DFT results

At the MACE-MPA-0 (machine-learned potential) level, Cu₂Ge₃O₈ (space group No. 12) (remark: not the ground state) shows a shear modulus (Hill average) of 56.02 GPa, a Young's modulus (Hill average) of 146.8 GPa, a Poisson's ratio (Hill average) of 0.311, a longitudinal speed of sound in a polycrystal of 6.033 km/s, a transverse speed of sound in a polycrystal of 3.162 km/s and an elastic Debye temperature of 476.6 K. At the MACE-MPA-0 (machine-learned potential) level, Al₂Ni (space group No. 225) shows a shear modulus (Hill average) of 51.58 GPa, a Young's modulus (Hill average) of 133.5 GPa, an elastic constant C11 of 171.6 GPa, an elastic constant C12 of 76.07 GPa, an elastic constant C44 of 54.30 GPa and a Poisson's ratio (Hill average) of 0.294. According to EAM (force field), FeMoTa₂ (space group No. 225) has a shear modulus (Hill average) of 58.48 GPa, a Young's modulus (Hill average) of 158.6 GPa, an elastic constant C11 of 221.1 GPa, an elastic constant C12 of 165.2 GPa, an elastic constant C44 of 95.32 GPa and a Poisson's ratio (Hill average) of 0.356. According to PET-OMAD-S (machine-learned potential), GaAl₂In₂P₄As (space group No. 44) has a shear modulus (Hill average) of 34.92 GPa, a Young's modulus (Hill average) of 89.98 GPa, a highest zone-centre vibration of the computed cell of 427.9 cm⁻¹, an energy of mixing from In2Al3P4As and In2Ga3P4As in the Imm2 structure of -3.399 meV/atom, a Poisson's ratio (Hill average) of 0.288 and a Vickers hardness (empirical estimate) of 5.273 GPa. At the PET-OMat-S (machine-learned potential) level, Ga₆PNAs₃Sb (space group No. 6) shows a shear modulus (Hill average) of 34.94 GPa, a Young's modulus (Hill average) of 88.63 GPa, a highest zone-centre vibration of the computed cell of 530.0 cm⁻¹, an energy of mixing from Ga6P2As3Sb and Ga6N2As3Sb in the Pmm2 structure of 12.37 meV/atom, a Poisson's ratio (Hill average) of 0.268 and a longitudinal speed of sound in a polycrystal of 4.632 km/s. At the SevenNet-0 (machine-learned potential) level, RuRb₂Cl₅Br (space group No. 107) shows a shear modulus (Hill average) of 3.40 GPa, a Young's modulus (Hill average) of 9.19 GPa, an elastic constant C11 of 14.53 GPa, an elastic constant C12 of 6.83 GPa, an elastic constant C13 of 8.63 GPa and an elastic constant C33 of 14.61 GPa. According to SevenNet-l3i5 (machine-learned potential), In₃AsSSe₂ (space group No. 31) has a shear modulus (Hill average) of 13.60 GPa, a Young's modulus (Hill average) of 34.49 GPa, a Poisson's ratio (Hill average) of 0.268, a longitudinal speed of sound in a polycrystal of 3.013 km/s, a transverse speed of sound in a polycrystal of 1.696 km/s and an elastic Debye temperature of 179.7 K. At the MACE-MPA-0 (machine-learned potential) level, Pd₄SrBa₃Te₄ (space group No. 5) shows a shear modulus (Hill average) of 20.42 GPa, a Young's modulus (Hill average) of 53.40 GPa, a highest zone-centre vibration of the computed cell of 149.6 cm⁻¹, an energy of mixing from BaPdTe and SrPdTe in the I41md structure of 4.381 meV/atom, a Poisson's ratio (Hill average) of 0.308 and a longitudinal speed of sound in a polycrystal of 3.331 km/s. According to DFT-PBEsol, La2OSe2 (space group Cmc21) has a shear modulus (Hill average) of 27.71 GPa, a Young's modulus (Hill average) of 73.37 GPa, a Poisson's ratio (Hill average) of 0.324, a longitudinal speed of sound in a polycrystal of 4.147 km/s and a transverse speed of sound in a polycrystal of 2.117 km/s. According to DFT-PBEsol, Al₅GaP₃Sb₃ (space group No. 25) has a shear modulus (Hill average) of 36.19 GPa, a Young's modulus (Hill average) of 91.82 GPa, a Poisson's ratio (Hill average) of 0.269, a Vickers hardness (empirical estimate) of 5.465 GPa, a longitudinal speed of sound in a polycrystal of 5.513 km/s and a transverse speed of sound in a polycrystal of 3.101 km/s. At the MACE-MPA-0 (machine-learned potential) level, Pt₆Ba₂SiAs (space group No. 166) shows a shear modulus (Hill average) of 30.99 GPa, a Young's modulus (Hill average) of 85.18 GPa, an elastic constant C11 of 172.6 GPa, an elastic constant C12 of 98.04 GPa, an elastic constant C13 of 80.45 GPa and an elastic constant C33 of 156.9 GPa. According to DFT-PBEsol, ZnHg2SSe2 (space group Cmc21) has a shear modulus (Hill average) of 18.33 GPa, a Young's modulus (Hill average) of 49.79 GPa, a highest zone-centre vibration of the computed cell of 304.3 cm⁻¹, a Poisson's ratio (Hill average) of 0.358, a longitudinal speed of sound in a polycrystal of 3.399 km/s and a transverse speed of sound in a polycrystal of 1.599 km/s.